DFT results

When a (11-20)-oriented surface of Ni7Cu2 (P-31m) (8.5 Å slab) is calculated with HSE, the computed band gap is 0.00 eV.
When Sb_Pd in TiPdGe (P-62m) (on 1 of 9 sublattice sites) is calculated with GGA-PBEsol, the density of states within about 0.4 eV of the Fermi level is 0.691 states/eV per atom.